Calculated properties

[r²SCAN] Ti5Os (C2/m, monoclinic), (20-1) face: workfunction = 3.51 eV
[r²SCAN] Mo2CoB2 (Immm), (112) surface, no spin: workfunction = 4.88 eV
[r²SCAN+rVV10] SrMgIn2 (Cmcm, orthorhombic), (010) face: workfunction = 3.10 eV
[r²SCAN] SrSn4 (Cmcm), (111) surface: workfunction = 3.80 eV
[r²SCAN] YRh2B2C (I4/mmm, tetragonal), (213) face: workfunction = 3.91 eV
[r²SCAN] Er3Ag2Ga9 (Immm, orthorhombic), (121) face: workfunction = 4.27 eV
[r²SCAN+rVV10] Sc3Hf2Sb3 (P63/mcm, hexagonal), (11-22) face: workfunction = 3.63 eV
[r²SCAN] LaNiCuSn2 (P4/nmm, tetragonal), (103) face, no spin: workfunction = 3.96 eV